Formula; Symmetry; Case; Theory; Remark; Result
Co1 F6 Os1; R-3; -; vdW-DF2; doubtful: it includes the strain energy of another functional's geometry; formation enthalpy -1.9 eV atom⁻¹
(100) P3 Pd2 Pt2 Sr2 surface; I-4m2; film thickness 8.3 Å; PBEsol; -; DOS within ~0.2 eV of EF 0.503 states/eV per atom
Ti2PtSiGe; Pmc21; -; PET-MAD-S 1.6 (machine-learned potential); -; "aggregate shear-wave velocity VS 3.056 km s⁻¹; Debye temperature ΘD from the average sound velocity 407.7 K"
Ca2 O4 Sn1; Pbam; -; r2SCAN; -; formation enthalpy -2.7 eV atom⁻¹
ordered Sc0.625Al0.375N; P4mm; neutral V_N (site 5 of 6), 32-atom supercell; PBEsol; doubtful: the moment doesn't fit the electron count, so bands are partly filled on this k-mesh; "total magnetization of the cell 0.503 μB; maximum local spin moment 0.047 μB"
(010) Co1 Mn1 S3 surface; P2_1/m; film thickness 6.5 Å; PBEsol; doubtful; surface formation energy 0.8 J m-2
(010) As1 Ba1 Pt2 Sb1 surface; P2_1/m; film thickness 9.3 Å; r2SCAN-L; doubtful: it includes the strain energy of another functional's geometry; surface formation energy 0.6 J m-2
Al7 Rh2 Ru5; P2/m; Sn_Al (site 3 of 4), 1 in every 14 substituted; r2SCAN; -; DOS within ~0.4 eV of EF 0.530 states/eV per atom
Ba1 F1 Ga1 O4 Sr2; I4/mcm; -; optB88-vdW; -; "calculated maximum gap around the Fermi energy 4.122 eV; calculated gap between the highest occupied and lowest unoccupied levels 4.122 eV"
Al1 F1 O4 Sr3; I4/mcm; Ge_Al, 1 in every 4 substituted; HSE06; doubtful: it includes the strain energy of another functional's geometry; substitution energy 5.8 eV
(001) ordered Ta0.8Nb0.2 surface; I4/m; film thickness 8.2 Å; r2SCAN; -; "mean nearest-neighbour (NN) spacing 2.748 Å; extent of the slab's atomic coordinates along the surface normal 6.327 Å; smallest interatomic separation 2.707 Å"
Hf2RuSi2; C2/m; (010) surface, 4.0 Å film; HSE06; doubtful: it includes the strain energy of another functional's geometry; surface formation energy 2.5 J m-2
(100) ordered Mg0.4Zn0.6Se surface; I-4m2; film thickness 8.1 Å; PBEsol; -; calculated minimum direct energy gap 2.136 eV
Ag2 Au6 Mn1; C2/m; -; SOGGA; -; calculated bandgap 0.0 eV
Bi2 Ga1 Zr6; P-62m; neutral V_Bi, 27-atom supercell; N12; -; DOS within ~0.4 eV of EF 0.744 states/eV per atom
Ba3 Ga2 Zn4; C2/m; Cd_Zn (next to 2 Ga and 1 Zn), 1 in every 12 substituted; PBEsol; -; DOS within ~0.4 eV of EF 0.818 states/eV per atom
VWBC; Pm; -; RPA@r2SCAN; doubtful: the cell and its end members may not have kept one structure; enthalpy of mixing ΔH_mix from the Amm2 end members VWB2 and VWC2 271.6 meV per atom
(010) Au2 Mg3 Zn4 surface; C2/m; film thickness 6.4 Å; N12; -; DOS within ~0.2 eV of EF 0.397 states/eV per atom
Al2 As1 Ga1 Sb2; Cm; -; PBEsol; -; "harmonic average of the effective mass of holes over crystal directions 0.143 m_e; shear modulus (VRH average) 32.59 GPa; isotropic Young's modulus in the Voigt–Reuss–Hill (VRH) scheme 82.47 GPa; VRH Poisson's ratio 0.265; Vickers hardness predicted by an empirical model 4.922 GPa"
(100) Ge1 Mg1 V1 surface; P4/nmm; film thickness 3.8 Å; r2SCAN; -; WF 4.0 eV
As4 S3 Sc8; C2/m; Ti_Sc (next to 2 As and 3 S), 1 in every 16 substituted; r2SCAN; -; "lattice parameter along the a axis 10.59 Å; cell length b 10.61 Å; unit-cell edge length c 7.488 Å; ⟨dNN⟩ (dopant site, 5-fold coordination) 2.589 Å; relative change in volume per atom -0.927 %"
(10-10) Hf5 In1 surface; P-62m; film thickness 4.7 Å; LDA; doubtful: it includes the strain energy of another functional's geometry; surface formation energy 2.4 J m-2
Fe5 Si1; P-3m1; -; HSE06; doubtful: it includes the strain energy of another functional's geometry; formation enthalpy 0.0 eV atom⁻¹
Fe1 La2 Li1 O6; R-3; neutral V_La, 40-atom supercell; HSE06; "not the ground state; doubtful"; calculated maximum gap around the Fermi energy 1.401 eV